{"compound": "Ag2ZnGeSe4", "space_group": "I-4", "method": "r2SCAN", "electronic permittivity by r2SCAN": 8.40}